DFT results

r2SCAN+rVV10 gives the (101) surface of Rb2SrF4 [Pbam] a surface energy γ of 0.47 J m-2. r2SCAN predicts that ordered TiSe1.5S1.5(100) surface [Pm] has a surface energy γ of 0.09 J m-2.